Computed values

formula  symmetry  method  formation energy [eV/atom]
SnNH  P2$_1$3, no. 198  vdW-DF3-opt2  -0.09
ScRhS$_3$  P$\bar{1}$, no. 2  r2SCAN  -1.35